optB86b-vdW on r²SCAN geometries predicts that an iron-for-nickel substitution (FeNi) in NiSi₂ (Fm3̄m) (remark: not checked against measurements) has a solution energy of Fe relative to bulk Fe and bulk Ni of -0.69 eV.
PBEsol on r²SCAN geometries gives La_i in amorphous Na₂Si₂O₅ (in charge state +1, E_F = (E_VBM + E_CBM)/2, averaged over the most favourable site per cell) (remark: not checked against measurements; a learned potential made the glass) a dissolution energy relative to bulk La of -2.55 eV and a dissolution energy with respect to a free La atom of -7.29 eV.
PBEsol on r²SCAN geometries gives a zinc-for-carbon substitution (ZnC) in HfC (Fm3̄m) (remark: not checked against measurements) a solution energy of Zn relative to bulk Zn and diamond of 3.58 eV.
r²SCAN+rVV10 gives one H2 molecule in amorphous silicon nitride with excess silicon and 13 at.% incorporated H (SiN:H, simulated as Si₅₂N₅₆H₁₆) (energetically preferred site in one glass model, centered 2.48 Å from the nearest atom of the unperturbed network, closest approach H–H at 2.20 Å) (remark: not checked against measurements; the glass is a bond-switching model) an incorporation energy E_inc (free-gas reference, negative means bound) of -0.14 eV and a ΔZPE of dissolution of 0.06 eV.